We ran DFT-PBEsol on Ga substituting for Au (next to 4 In and 4 Sb) in Au3In3BiSb2 (P3m1) (1 in 12) (remark: doubtful) and found that its energy of substitution is 0.7 eV.

We ran WC on the Pb$_\text{In}$ defect in AlInZnZr (Pmmm) (1 in every 8 substituted) (remark: doubtful: it includes the strain energy of another functional's geometry) and found that its energy of substitution is 1.0 eV.

When the (1 1 0) facet of RhRuZr$_{4}$ (P4/mmm) (film 4.6 angstroms in thickness) is calculated with DFT-r2SCAN, the work function is 3.8 eV.

We ran DFT-HSE06 on the dittmarite-type KH₂MnPO₅ (100) surface (t_film = 8.5 Å) (remark: not the ground state) and found that its VBM depth below vacuum is 6.0 eV.

When the neutral Te$_\text{Zr}$ defect in a sheet of S$_{4}$TeZr (36-atom supercell) is calculated with HISS, the VBM depth below vacuum is 6.7 eV.

We ran DFT-HSE06 on Ag$_{3}$Ba$_{2}$PdZn$_{4}$ (C222) and found that its D(E) averaged from about 0.4 eV below to about 0.4 eV above E$_{F}$ is 0.394 states/eV per atom.

We ran DFT-r2SCAN on the Fe$_\text{Co}$ defect (site 1 of 2) in B$_{2}$Co$_{3}$O$_{6}$ (Pnnm) (1 in every 12 substituted) (remark: not the ground state; doubtful) and found that its theoretical widest DOS gap near the Fermi level E$_{F}$ is 0.704 eV.

We ran DFT-r2SCAN on the (1 1 0) facet of CrMo$_{4}$Ta$_{3}$ (P4/mmm) (film 4.5 angstroms in thickness) and found that its D(E) averaged from about 0.2 eV below to about 0.2 eV above E$_{F}$ is 1.226 states/eV per atom.

We ran r2SCAN-L on Al substituting for Pt in L12 Pt3Ag (Pm-3m) (1 in 24) and found that its D(E) averaged from about 0.4 eV below to about 0.4 eV above E$_{F}$ is 0.815 states/eV per atom.

We ran DFT-r2SCAN on the neutral Sb$_\text{i}$ defect in Ga$_{6}$PSb$_{5}$ (P3m1) (36-atom supercell, elemental reference states) and found that its formation enthalpy is 1.8 eV.

We ran MACE-MPA-0 (machine-learned potential) on the Au$_\text{Ni}$ defect (site 2 of 2) in AgCuIn$_{8}$Ni$_{2}$ (P422) (1 in every 4 substituted) and found that its energy of substitution is -0.1 eV.

When In$_{2}$Pt$_{3}$ (P6$_{3}$/mmc) is calculated with optPBE-vdW, the D(E) averaged from about 0.4 eV below to about 0.4 eV above E$_{F}$ is 0.233 states/eV per atom.

When NdIrInAl3Ga (Fmmm) is calculated with DFT-PBEsol (remark: not the ground state), the V/N is 19 Å3/atom.

When a thin film exposing the (100) face of ordered Hf$_{0.5}$Ti$_{0.5}$C (around 10 Å thick, {110} surface in the parent cubic setting) is calculated with HISS, the theoretical energy gap is 0.0 eV.

We ran DFT-HSE06 on Bi$_{2}$CaO$_{4}$ (C2/m) and found that its theoretical energy gap is 2.8 eV.

When the (100) surface of HfTaC2 (P4/nmm) (8.0 Å film) is calculated with PET-OMat-S (machine-learned potential), the γ$_{surf}$ is 3.1 J m⁻².

We ran DFT-HSE06 on the Mg$_\text{In}$ defect (next to 3 As, 2 In and 1 Sb) in AsIn$_{3}$Sb$_{2}$ (P1) (1 in every 18 substituted) (remark: doubtful) and found that its D(E) averaged from about 0.4 eV below to about 0.4 eV above E$_{F}$ is 0.285 states/eV per atom.

We ran DFT-r2SCAN on the Pd$_\text{Rh}$ defect in NbRh (P4/mmm) (6.25% Pd doping) and found that its unit-cell parameter a is 2.849 Å, its length of lattice vector c is 3.860 Å, its average distance from the dopant site to its 12 nearest neighbors is 2.829 Å and its relative change in mean atomic volume is 0.174 %.

When the neutral As$_\text{Ga}$ defect (site 5 of 6) in AsGa$_{6}$P$_{2}$Sb$_{3}$ (P1) (24-atom supercell) is calculated with DFT-r2SCAN, the average outward relaxation of the first-neighbor shell around the defect is 0.108 Å and the maximum host-atom displacement Δr$_{max}$ is 0.192 Å.

We ran PBEsol+DMFT on the (1 0 1) facet of CoRh (P4/mmm) (film 10.5 angstroms in thickness) and found that its largest local d moment surviving at long times in the paramagnet is 1.322 μ_B, its maximum short-time (τ = 0) d-shell moment is 1.844 μ_B and its quasiparticle mass renormalization is 2.519.

We ran DFT-HSE06 on the Te$_\text{Sb}$ defect (site 4 of 5) in Al$_{6}$AsSb$_{5}$ (Cm) (1 in every 30 substituted) and found that its theoretical widest DOS gap near the Fermi level E$_{F}$ is 1.475 eV and its theoretical gap between the highest occupied and lowest unoccupied levels is 0.000 eV.

We ran r2SCAN+SOC on AgAl$_{2}$SiSr (Imm2) and found that its V/N is 21 Å3/atom.

We ran vdW-DF2 on CoInSc$_{2}$ (P4/mmm) and found that its net magnetization is 0.2 μB per atom.

When the (11-20) surface of Ba2PdSe (R-3m) (4.6 Å film) is calculated with DFT-HSE06, the γ$_{surf}$ is 0.4 J m⁻².

We ran DFT-r2SCAN on MoSe$_{4}$V (Pm) (remark: doubtful: it includes the strain energy of another functional's geometry) and found that its formation energy from the elements is -0.7 eV per atom.

When TiVMo2N4 (P-6m2) is calculated with DFT-HSE06, the D(E) averaged from about 0.4 eV below to about 0.4 eV above E$_{F}$ is 0.298 states/eV per atom.

We ran r2SCAN-L on CaZn (Pm$\bar{3}$m) and found that its theoretical energy gap is 0.0 eV.

When O$_{5}$RbSr$_{2}$Ta (Immm) is calculated with DFT-PBEsol, the electron effective mass m* is 1.40 mₑ.

When AgCd$_{3}$Pt (Cm) is calculated with WC (remark: doubtful: it includes the strain energy of another functional's geometry), the formation energy from the elements is -0.2 eV per atom.

We ran OFR2 on the Cr$_\text{Mn}$ defect in Mn$_{2}$W (Fd$\bar{3}$m) (1 in every 16 substituted) (remark: doubtful: it includes the strain energy of another functional's geometry) and found that its energy of substitution is 0.3 eV.

We ran DFT-HSE06 on a neutral Os vacancy in ThOsSi3 (I4mm) (25-atom cell, from the pure elements) (remark: doubtful: it includes the strain energy of another functional's geometry) and found that its formation enthalpy is 3.4 eV.

When the (1 0 0) facet of AsI$_{5}$Pb$_{4}$ (C2/m) (film 9.6 angstroms in thickness) is calculated with DFT-r2SCAN, the γ$_{surf}$ is 0.1 J m⁻².